Calculated properties

PBE0-D3(BJ)/SMD//B3LYP-D4 predicts that water attack facilitated by H3PO4(aq) on the SiN_x model cluster Si(NH2)3-NHSi(OH)3 with rupture of the Si–N bond (with 3 extra explicit water molecules and 1 M etchant, via an associative route) (remark: this method missed its lab check) has a Gibbs energy of the fourth transition state relative to the separated reactants (Si-O forms, 25 °C) of -41.8 kJ/mol, a Gibbs energy of the fourth intermediate relative to the separated reactants (adduct, 25 °C) of -74.4 kJ/mol, a Gibbs energy of the fifth transition state relative to the separated reactants (2 H transfers, 25 °C) of -69.7 kJ/mol, a Gibbs energy of the fifth intermediate relative to the separated reactants (adduct, 25 °C) of -102.3 kJ/mol, a Gibbs energy of the sixth transition state relative to the separated reactants (Si-O breaks, 25 °C) of -34.5 kJ/mol and a Gibbs energy of the sixth intermediate relative to the separated reactants (adduct, 25 °C) of -74.4 kJ/mol. ωB97M-V//r²SCAN+rVV10 predicts that the reaction O-H* + O-Hf(NEtMe)3* → (O)2Hf(NEtMe)2* + HNEtMe (later ligand exchange; following O-H* + Hf(NEtMe)4 → O-Hf(NEtMe)3* + HNEtMe; the grafted Hf is bonded to one O of the surface) on Si(100) (2×1) dimer surface, one OH and one H per dimer, OH on the same-side atom of successive dimers (in-plane supercell area 1.18 nm²) (remark: not checked against measurements) has a reaction energy (to the separated products, at the best site found) of -0.12 eV. CCSD(T)//PBE0-D3(BJ) predicts that the gas-phase reaction YCl2(SH) → YCl2 + SH (remark: not checked against measurements) has a bond dissociation enthalpy at 298 K of 390.5 kJ/mol. r2SCAN meta-GGA gives an In atom (bonded to 4 O; to 5 O without the defect; 2.63 Å from the defect) at an O vacancy holding one H (charge +1; as H on metal; the missing O was bonded to 3 In and 1 Zn; nearest metals Zn at 1.9 Å, In at 2.2 Å, In at 2.3 Å, In at 2.7 Å and Zn at 3.6 Å) in amorphous In-Ga-Zn oxide (In:Ga:Zn = 1:1:2) (remark: not checked against measurements; a learned potential made the glass; includes a lasting rearrangement of the glass; without the cell's charged background, about 0.2 eV higher per unit of positive charge; with the core hole its sign may differ) an initial-state In 1s binding-energy shift (relative to its element's mean in the defect-free film) of 0.96 eV and an initial-state In 1s binding-energy shift (relative to the same atom without the defect) of 0.56 eV. r²SCAN-D4//ωB97X-D3(BJ) predicts that F atom loss from gaseous OsOF2 to form OsOF (remark: not checked against measurements) has a bond dissociation energy at 0 K of 5.18 eV. HSE06 on r²SCAN geometries gives a Ga atom (neighbours O at 1.80, 1.90 and 1.92 Å; nearest metal In at 3.03 Å; 2.33 Å from the defect) with the most spin in its sphere at an O vacancy holding one H (charge 0; as H on metal; the missing O was bonded to 1 In and 3 Ga; nearest metals Ga at 1.7 Å, In at 2.2 Å, Ga at 2.3 Å, Ga at 2.4 Å and Ga at 3.0 Å) in amorphous multicomponent oxide with In, Ga and Zn cations in a mole ratio of 1:3:2 (remark: not checked against measurements; a learned potential made the glass; this method's Ga and In couplings were 30 to 70% too small in two measured radicals; the isotropic part lacks core polarization; this form is never the stable one in HSE06) an isotropic ⁶⁹Ga hyperfine coupling of 1554 MHz, a principal ⁶⁹Ga hyperfine value (smallest in size) of 1488 MHz, a principal ⁶⁹Ga hyperfine value (middle in size) of 1489 MHz and a principal ⁶⁹Ga hyperfine value (largest in size) of 1684 MHz. CCSD(T)//ωB97X-D3(BJ) gives gaseous WO2I (name: iododioxotungsten) (remark: not checked against measurements; probably a little low, as the bonds to iodine come out too short) a vertical electron affinity of 2.36 eV and an anion vertical detachment energy of 2.63 eV. ωB97M-V/SMD//B3LYP-D4 with no outer waters predicts that VCl(OH)3(H2O)⁻ (aq) (trigonal bipyramidal, triplet) has an intrinsic atomic orbital charge on V of 1.33 e, an intrinsic atomic orbital charge on the Cl ligand of -0.72 e, a mean intrinsic atomic orbital charge per hydroxide ligand of -0.58 e, an intrinsic atomic orbital charge on the water ligand of 0.13 e, an intrinsic atomic orbital charge on the most positive H of 0.431 e and a spin population on V of 2.00. scalar-relativistic r²SCAN predicts that a single gas-phase pair of neutral Al and Cl atoms (spin-polarized (unrestricted), lowest state found) has an expectation value of S² (0.4 Å apart) of 2.01, an expectation value of S² (0.45 Å apart) of 2.00, an expectation value of S² (0.5 Å apart) of 2.00, an expectation value of S² (0.6 Å apart) of 2.00, an expectation value of S² (0.7 Å apart) of 0.00 and an expectation value of S² (0.8 Å apart) of 0.00. DD-RSH-CAM + a hydrogenic model with r²SCAN's band mass gives As-site C in zinc-blende BAs (remark: this method missed its lab check) a transition level above valence band (0/-1) of 0.07 eV and a transition level below conduction band (0/-1) of 1.72 eV. ωB97M-V//ωB97X-D3(BJ) predicts that gaseous PdS (name: palladium monosulfide) has a Pd 4d share of the orbital emptied by vertical ionization of 49 %, a S 3p share of the orbital emptied by vertical ionization of 37 %, a Pd 5s share of the orbital emptied by vertical ionization of 7 %, a share of the orbital emptied by vertical ionization that lies outside the free atoms' occupied shells of 7 % and a root-mean-square radius of the orbital emptied by vertical ionization of 1.6 Å. r²SCAN+rVV10 gives a C atom (bonded to O and 2 C, and to O of the surface) of intact adsorbed acetylacetone (enol) on Ir(111) slab with a p(2×2) array of O adatoms in threefold fcc positions (¼ monolayer) (at a coverage of 0.98/nm²) (remark: a bond of the surface opens) a bond length C-O of 1.51 Å, a shortest bond length C-C of 1.52 Å, a longest bond length C-C of 1.54 Å, a bond length C-O (to the surface) of 1.35 Å and a height above the adsorbate-free surface's top heavy atom of 1.3 Å.